Simulation summary

GGA-PBEsol run on AlN in the flat-layer P6_3/mmc-type hexagonal structure (planarity imposed), 16.7% of cation sites occupied by Er, fully relaxed, single Al40Er8N48 SQS (remark: not checked against measurements) finished: E − E_wz = 186.7 meV per formula unit
transition-state theory on optB88-vdW//r²SCAN+rVV10 run on clean Cu(111), hexafluoroacetylacetone (enol) adsorbed, lateral cell area 0.88 nm², under 10 Pa of gas (remark: not checked against measurements) finished: log10(equilibrium coverage) of the molecularly adsorbed species at 250 °C, as a fraction of sites and with reactions neglected = -11.9